Calculated properties

Within r2SCAN, Mg2Pd3Zn2 in Cmmm is found to have a cell volume per atom of 15.5 Å^3/atom.
Ti3NiO in No. 63 was studied in r2SCAN, where its cell volume per atom equals 12.6 Å^3/atom.